We ran DFT-PBE on Na<sub>2</sub>ThP<sub>2</sub> (space group No. 164) and found that its density ρ is 4.56 g/cm^3, its decomposition energy (negative if stable) is -6 meV per atom and its E<sub>coh</sub> per atom is 3.96 eV atom⁻¹.
We ran DFT-r2SCAN on CaCu5Sb (space group P4/nmm) and found that its density ρ is 7.02 g/cm^3, its E<sub>coh</sub> per atom is 3.68 eV atom⁻¹ and its density of states at the Fermi level is 0.202 per eV per atom.